DFT results

When YAl3O6 [R3] (+1.6% uniaxial strain along [0001]) is calculated with HSE06@PBE, the calculated energy gap is 6.99 eV.

We ran HSE06 on tetragonal perovskite lead titanate and found that its calculated energy gap is 2.89 eV.